Computed values

optB88-vdW//rev-vdW-DF2 predicts that the reaction Ti(CH3)2Cp2* → Ti(CH2)(CH3)Cp2* + H* on Si/Ti-terminated C54-TiSi2(131) (axes a < b < c) (remark: the same calculation in rev-vdW-DF2 missed its lab check; the barrier may be too low, as DFT didn't follow the whole path) has an activation barrier from the adsorbed reactant of 0.81 eV and an energy of the transition state relative to the gas-phase reactant of -1.14 eV.
HSE06-D3(BJ)//r²SCAN+rVV10 predicts that the etch step CHF3(g) → CF2 (on 2 Si) + F (on 1 Si) + H (on 1 Si), with the surface's Si-Si parted (CHF3 breaking its C-F bond) on Si(111)(2×2) surface reconstructed with adatoms and rest atoms, no adsorbates (1.54 nm² cell) (remark: not checked against measurements) has an activation barrier (from the adsorbed state) of 1.08 eV, a transition-state energy (relative to the separated reactants) of 0.81 eV, a reverse barrier of 3.66 eV and an overall barrier (largest rise from any state to a later one) of 1.08 eV.
HSE06 on r²SCAN geometries gives an O vacancy holding one H (charge 0; as H on metal; the missing O was bonded to 2 Ga and 2 Zn; nearest metals Ga at 1.8 Å, Zn at 1.8 Å, Zn at 2.5 Å, Ga at 2.6 Å and Zn at 3.3 Å) in amorphous mixed oxide of indium, gallium and zinc in the atomic proportions 1:1:4 (remark: not checked against measurements; a learned potential made the glass; it may ionize in a larger cell; this form is never the stable one in HSE06) a standard deviation of the whole ESR pattern from In, Ga and H hyperfine splittings of 61.7 mT, a standard deviation of the whole ESR pattern from In, Ga and H hyperfine splittings (without the nucleus that adds most) of 8.4 mT and a participation ratio of the spin (as a share of a cell of about 160 atoms) of 0.042.
r²SCAN+rVV10 gives the etch step *Hf + *OH + HF(g) + NH3(g) → *Hf-F + H2O(g) + NH3(g) (HF turning OH into H2O, with NH3 as the proton's relay) on a-HfO$_{2}$ with 6.7 OH/nm² (1.19 nm² cell) (remark: one patch of a glass that a learned potential made; the saddle covers only a later part of the step) a Bader charge of the reacting O atom at the transition state of -1.25 e, a Bader charge of the reacting F atom at the transition state of -0.77 e and a Bader charge of the reacting N atom at the transition state of -1.15 e.
ωB97X-D3(BJ) gives the reactant complex of the gas-phase ligand exchange NiCl2 + Si(CH3)3(N(CH3)2) → Ni(N(CH3)2)Cl + SiCl(CH3)3 (triplet) a Si-Cl distance (bond that the reaction forms) of 3.84 Å and a Si-Cl Mayer bond order (bond that the reaction forms) of 0.00.
TASK on r²SCAN geometries gives As-site-doped InAs (F-43m) with 5.6×10²⁰ N atoms per cm³ (3.12% of that sublattice) (periodic array of neutral dopants, at the undoped r2SCAN+rVV10 lattice, no spin-orbit coupling) (remark: the same calculation in HSE06 missed its lab check) a theoretical change in the band gap on doping (between the host-like band edges) of -0.320 eV.
DD-PBE0 on HSE06 geometries predicts that the Re$_{Si}$ defect in 4H-SiC (4H polytype, charge +2, spin 1/2, on the quasi-cubic site of Si, about C1 symmetry, nucleus: Si with 4 C at 1.87 to 1.92 Å, 3.17 Å from the atom with the most spin) has a net spin on the atom (in its Voronoi cell) of 0.025 electrons.
r²SCAN+rVV10 gives Lu-doped, O-deficient tetragonal HfO$_{2}$ (P42/nmc) with Lu on 6.25% of cation sites and compensating vacancies on 1.56% of O sites (clamped to the polar phase's (111) plane at 0% biaxial strain, in its own lowest orientation, one quasi-random Hf30Lu2O63 cell) an effective coordination number of Lu of 7.4, a mean bond length of Lu of 2.279 Å, an effective coordination number of Hf of 6.6, a mean bond length of Hf of 2.132 Å, an effective coordination number of O of 3.4 and a mean bond length of O of 2.139 Å.
HSE06 hybrid DFT gives Sn migration by the vacancy mechanism in rutile GeO2 [P42/mnm] (path: the lowest for long-range travel along one line, on Ge's site, paired with a vacancy of Ge, charge -4) (remark: not checked against measurements) a migration barrier of 3.06 eV.
RPBE gives a single Ga adatom on bare β-Mo2N(001) (remark: the same calculation in r2SCAN+rVV10 missed its lab check on barriers) a hopping diffusion barrier in the easiest direction of 0.663 eV.
rev-vdW-DF2 gives an ordered monolayer of the thiol C18H38S (R-SH → RS* + H*, R = octadecyl, H* on a surface anion) on bare monoclinic ZrO2(001) (2.48 molecules per nm², 2 per cell) (remark: this kind of calculation missed its lab check; includes a rearrangement of the surface) a monolayer thickness (from the uncoated surface's top atom to the molecules', not counting H) of 11.5 Å.
PBEsol+SOC + Landauer transport gives the (30$\bar{3}$1)[1$\bar{2}$10] symmetrical tilt boundary in hexagonal close-packed hafnium (remark: the same calculation in r2SCAN missed its lab check) a specific resistance of 2.82 fΩ m², a mean electron reflection probability of 58.5 % and a Landauer conductance per area of 0.2079 ×10¹⁵ S/m².
DD-RSH-CAM predicts that the Bi$_{Se}$ defect in orthorhombic GeAsSe [#52] (remark: a charge may not be stable; a further charge may be stable; this method missed its lab check) has a highest stable charge of 3 e.
TASK on r²SCAN geometries predicts that Ge (Fd-3m) doped with 1.56 at.% substitutional Zn (6.8×10²⁰ cm⁻³) (periodic array of neutral dopants, at the undoped r2SCAN lattice, no spin-orbit coupling, conduction band edge taken at L) (remark: not checked against measurements) has a Fermi level below the valence band edge (undoped host with as many holes in jellium) of 0.539 eV.
rev-vdW-DF2//r²SCAN+rVV10 predicts that the removal of one surface atom as WO2F2(g) on W(110) precovered with 0.5 ML O in threefold hollow sites (2×1), with 14.2 F/nm² then adsorbed (1.13 nm² cell) (remark: not checked against measurements; a rebuilt layer, which a real surface needn't reach; an upper bound) has a removal energy (at the easiest site found, with any ligands taken from the surface) of 1.83 eV.
HSE06 on r²SCAN geometries gives an O atom (neighbours In at 2.06 Å (which has 5 O), In at 2.10 Å (5 O), In at 2.17 Å (5 O); 2.54 Å from the defect) at an O vacancy (charge 0; the missing O was bonded to 3 In and 1 Ga; nearest metals Ga at 1.5 Å, In at 2.2 Å, In at 2.2 Å, In at 2.8 Å and In at 3.6 Å) in amorphous In-Ga-Zn oxide (In:Ga:Zn = 10:1:1) (remark: such values missed their lab check; a learned potential made the glass; the structure isn't a minimum in HSE06; includes a lasting rearrangement of the glass) a quadrupole coupling C_Q of ¹⁷O of 6.13 MHz and a field-gradient asymmetry η of 0.72.